Simulation summary

Crystal, Case, Theory, Remark, ε(+1/0) − E_VBM (monoclinic HfO₂) [eV], ε(-1/-2) − E_VBM (monoclinic HfO₂) [eV]
Si on Hf's site near the interface of monoclinic HfO2(001) on amorphous SiO2, "depth 1.3 Å into m-HfO₂ measured from interface 1, 7 O neighbours", r2SCAN, one site in one model; a metastable level in HSE06; the same calculation in HSE06 missed its lab check, 0.38, 4.08